Computed values

## ordered Hf₀.₅Zr₀.₅O₂ (Pc), Vac_{O}–Sc_{Hf} complex, polar orthorhombic phase, Hf and Zr in alternate (001) planes, charge 0, spin 1/2, on the O site with 2 Hf and 1 Zr at a mean 2.11 Å, about C1 symmetry, nucleus: Zr with 7 O at 2.04 to 2.28 Å, 3.54 Å from the atom with the most spin
DD-PBE0 on HSE06 geometries results
remark: the isotropic part lacks core polarization
b(⁹¹Zr) (axial hf coupling, A∥ = a + 2b): -0.56 MHz

## monoclinic zirconium(IV) oxide (P2₁/c), Hᵢ–Cl_{O} complex, charge -1, spin 1/2, on the O site with 3 Zr at a mean 2.09 Å, about C1 symmetry, nucleus: Zr with 6 O at 2.12 to 2.30 Å and 1 Cl at 2.47 Å, with the most spin
DD-PBE0 on HSE06 geometries results
remark: hardly checked against measurements for such a metal; the orbital term is left out, and may be large; the isotropic part lacks core polarization
b(⁹¹Zr) (axial hf coupling, A∥ = a + 2b): 11.3 MHz